According to DFT (r2SCAN), a C vacancy near the interface of SiO2 on the polar faces of 4H-SiC (3.1 Å into the 4H-SiC from interface 2, the C face, (000-1), of 4H-SiC against SiO2, at a site bonded to 4 Si) (remark: one site in one model; the carrier is trapped on other atoms nearby; the same calculation in HSE06 missed its lab check) has an Et − Ev (+1/0), 4H-SiC of 0.97 eV and an Et − Ev (0/-1), 4H-SiC of 2.14 eV.